Calculated properties

Q: What does a mean-field microkinetic model on optB88-vdW//rev-vdW-DF2 (worse than guessing on published processes) give for thermal ALD of Rh on Rh(100) from [RhCl(PF3)2]2, then O3 (doses: 10 Pa for 2 s then 100 Pa for 10 s, with 5 s purges) (remark: this model missed its lab check; saturation is unsure, as dense layers rebuild the surface; unlimited, CVD-like growth from an endless supply of gas, with solid RhO2 favoured)?
A: The net Rh growth per cycle (400 °C) is 1.8 atoms/nm².

Q: What does DFT (r2SCAN) give for an added Mo atom in a-SiCN:H (H content 21 at.%) (EF − E_VBM = Eg/2) (remark: not checked against measurements; the glass is a bond-switching model; no lower charge was tried; the guest binds to a flaw of the glass in some cells)?
A: The most stable charge state is 0.00 e.